First-principles data

Cu2S (Cmcm) | r2SCAN meta-GGA | a: 3.914 Å | lattice parameter b: 6.948 Å | c-axis lattice parameter: 7.150 Å | ρ: 5.438 g/cc | ⟨dNN⟩: 2.201 Å [experiment: Cu2S (rhombic, P21/c): density 5.6 g/cm³ (288 to 298 K)]
rutile zinc fluoride, +0.8% biaxial strain in the (001) plane | DFT (PBE) | a: 4.841 Å | c-axis lattice parameter: 3.162 Å | ρ: 4.632 g/cc | ⟨dNN⟩: 2.071 Å | shortest F–neighbor distance in the first coordination shell: 2.071 Å | maximum first-shell bond length around fluorine: 2.085 Å [experiment: unstrained ZnF2 (rutile, P42/mnm): a = 4.72, c = 3.14 Å, density 4.95 g/cm³ (296 K, X-ray density)]
RuNi (R-3m), +1.5% biaxial strain in the (0001) plane | DFT (PBE) | a: 2.659 Å | c-axis lattice parameter: 12.51 Å | ρ: 10.39 g/cc | ⟨dNN⟩: 2.589 Å | shortest Ru–neighbor distance in the first coordination shell: 2.589 Å | maximum first-shell bond length around ruthenium: 2.659 Å
Zr5NiSb3 (P6_3/mcm) | DFT (PBE) | a: 8.620 Å | c-axis lattice parameter: 5.815 Å [experiment: a = 8.53, c = 5.773 Å (Hf5Sn3Cu type)]
Ga3AlN4 (Pm), at 15 GPa | DFT (PBEsol) | a: 5.026 Å | lattice parameter b: 3.094 Å | c-axis lattice parameter: 5.354 Å | ρ: 5.827 g/cc | ⟨dNN⟩: 1.876 Å | shortest Al–neighbor distance in the first coordination shell: 1.853 Å
alpha-tantalum | DFT (PBE) | a: 3.319 Å | ρ: 16.43 g/cc | ⟨dNN⟩: 2.875 Å [experiment: a = 3.303 Å (body-centered cubic, 293 K), density 16.6 g/cm³ (bulk)]
ZrTi3Si8 (Amm2) | r2SCAN meta-GGA | a: 7.175 Å | lattice parameter b: 3.574 Å | c-axis lattice parameter: 13.91 Å | ρ: 4.277 g/cc | ⟨dNN⟩: 2.503 Å
WMo6 (Fmmm) | DFT (PBEsol) | a: 3.132 Å | lattice parameter b: 4.433 Å | c-axis lattice parameter: 31.06 Å | ρ: 11.70 g/cc | ⟨dNN⟩: 2.712 Å | shortest Mo–neighbor distance in the first coordination shell: 2.711 Å